With HSE06, we obtain for a germanium–vacancy defect pair (Ge_Ga–V_Ga) in wurtzite GaN (space group #186) (charge -1, spin 1/2, about Cs symmetry, nucleus: Ga with 4 N at 1.92 to 1.97 Å, 1.92 Å from the atom with the most spin) a ⁶⁹Ga quadrupole coupling constant of 14.1 MHz, a quadrupole asymmetry parameter of 0.04, a spin-up minus spin-down electron count in the atom's Voronoi cell of -0.004 electrons, a s-orbital spin population in the atom's PAW sphere of -0.006 electrons, a p-projected spin magnetization within the atom's PAW sphere of -0.011 electrons and a N_d↑ − N_d↓ in the atom's PAW sphere of 0.009 electrons.
Calculations on Mn on Ga's site in beta-Ga2O3 (space group C2/m) (charge +1, spin 3/2, on the Ga site with 6 O at a mean 2.00 Å, about Cs symmetry, nucleus: Ga with 6 O at 1.92 to 2.13 Å, 3.1 Å from the atom with the most spin, mean of 2 alike) with PBEsol on HSE06 geometries yield a ⁶⁹Ga quadrupole coupling constant of 10.3 MHz and a spin-up minus spin-down electron count in the atom's Voronoi cell of 0.004 electrons.
With PBEsol on HSE06 geometries, we obtain for platinum substituting for gallium (Pt_Ga) in monoclinic InGaZnO₄ (space group #10) (Ga and Zn ordered in rows, charge +2, spin 1/2, about C1 symmetry, nucleus: Ga with 5 O at 1.85 to 2.17 Å, 3.42 Å from the atom with the most spin) a ⁶⁹Ga quadrupole coupling constant of 20.7 MHz and a spin-up minus spin-down electron count in the atom's Voronoi cell of 0.009 electrons.